Calculated properties

Compound & Space group & Case & measured & Functional & Remark & Result \\
\hline
zinc-blende magnesium selenide & #216 & (111) biaxial strain, ε = +2.4% & unstrained MgSe (zinc blende, F-43m): band gap 4.05 eV (300 K) & DD-RSH-CAM & - & theoretical band gap 4.0 eV \\
hexagonal AlSiY & #187 & - & - & LDA (VWN) & - & density of states within about 0.2 eV of the Fermi level 0.176 states/eV per atom; mean Fermi velocity 4.142 10⁵ m/s \\
tetragonal AlOSc2Ti & #123 & - & - & r²SCAN & - & formation energy -1.5 eV/atom \\
tetragonal BaLi4Pt2 & #139 & - & - & GGA-PBEsol & - & formation energy -0.3 eV/atom \\
tetragonal Ru2TaW2 & #139 & - & - & MACE-MPA-0 (machine-learned potential) & - & volume 15 Å³/atom \\
CuAgZnSiSTe3 & P1 & - & - & GGA-PBEsol & - & volume 25 Å³/atom \\
tetragonal BeCdO2 & #122 & 3 GPa & - & r2SCAN+D3(BJ)-ATM & - & volume 10 Å³/atom \\
orthorhombic Al2Co6Hf3In & #71 & - & - & mBEEF & - & net magnetic moment 0.3 μB/atom \\
monoclinic Al3AsGa5Sb7 & #6 & - & - & LDA & - & theoretical band gap 0.2 eV \\
trigonal FeIr2 & #164 & - & - & optB86b-vdW & - & volume 13 Å³/atom \\
monoclinic Cl6LuSb & #5 & - & - & rVV10 & - & formation energy -1.7 eV/atom \\
trigonal N2Ta3Ti & #156 & - & - & PET-OMat-S (machine-learned potential) & - & lowest optical phonon at the zone centre (negative if imaginary) 52.69 cm⁻¹ \\
tetragonal Ga2MoTa2V & #115 & - & - & PET-OMat-S (machine-learned potential) & - & volume 16 Å³/atom \\
VMn2Cd & Cmmm & - & - & r2SCAN+rVV10 & doubtful & density of states within about 0.4 eV of the Fermi level 0.418 states/eV per atom; spin polarisation near the Fermi level 3.37 %; largest spin moment on one atom 3.766 μB \\
triclinic AgAl5 & #2 & - & - & SevenNet-l3i5 (machine-learned potential) & without LO-TO splitting & highest zone-center phonon frequency 250 cm-1 \\
rhombohedral B2NP & #160 & - & - & GFN1-xTB (tight binding) & - & volume 9 Å³/atom \\
tetragonal Cu3Ga4Pt & #123 & lattice parameters set to Ir3PtGa4 values & - & HISS+SOC & - & density of states within about 0.2 eV of the Fermi level 0.242 states/eV per atom \\
rhombohedral In3Sc3Se8Zr & #166 & - & - & PET-OMAD-S+D3(BJ) (machine-learned potential) & - & bulk modulus 40 GPa \\
monoclinic Al4As5Ga & #8 & - & - & AM05 & - & theoretical smallest direct gap 1.621 eV \\
tetragonal Al3Ge3Ni4Ta2 & #139 & - & - & r²SCAN & - & density 9.261 g/cm³; mean distance to the nearest neighbour 2.545 Å; lattice constant a 4.025 Å; lattice constant c 19.82 Å; mean distance from Al to its 4 nearest neighbours 2.481 Å; mean distance from Ge to its 4 nearest neighbours 2.502 Å \\
InAl3N2As2 & P3m1 & - & - & PET-MAD-S 1.6 (machine-learned potential) & without LO-TO splitting & highest zone-center phonon frequency 741 cm-1 \\
Hg2Zn2Se3S & C2 & - & - & Stillinger-Weber (force field) & - & bulk modulus 64 GPa \\
monoclinic lithium fluorosulfonate (LiSO3F) & #12 & - & - & r2SCAN+D3(BJ) & - & formation energy -2.0 eV/atom \\
trigonal As2F2HfO6 & #164 & - & - & r2SCAN+rVV10 & doubtful: it includes the strain energy of another functional's geometry & formation energy -2.3 eV/atom \\
monoclinic F5Se2Si & #12 & - & - & rVV10 & - & formation energy -2.2 eV/atom \\
NiSe6IBr & P1 & - & - & r2SCAN+rVV10 & - & density 5.067 g/cm³; mean distance to the nearest neighbour 2.336 Å; lattice constant a 4.373 Å; lattice constant b 7.613 Å; lattice constant c 8.147 Å; mean distance from Br to its nearest neighbour 2.332 Å \\
monoclinic GdLaNO & #10 & - & - & GGA-PBEsol & - & mean distance from O to its 6 nearest neighbours 2.511 Å; mean distance from N to its 6 nearest neighbours 2.511 Å \\
tetragonal Ba2OPo & #129 & - & - & AM05 & - & mean electron effective mass 0.35 m_e \\
tetragonal CaGePd2Si & #107 & - & - & GGA-PBEsol & - & phonon-limited resistivity at 300 K 21 μΩ cm \\
monoclinic BrF3PdRbTl & #6 & - & - & GAM & - & volume 24 Å³/atom \\
orthorhombic As2BiMg4O12Sb & #38 & - & - & DD-PBE0 & - & theoretical band gap 5.5 eV \\
rhombohedral B4InNP4 & #160 & - & - & PET-MAD-S 1.6 (machine-learned potential) & - & shear modulus (Hill average) 104.8 GPa; Young's modulus (Hill average) 256.3 GPa; elastic constant C11 325.9 GPa; elastic constant C12 66.05 GPa; elastic constant C13 56.67 GPa; elastic constant C33 376.3 GPa \\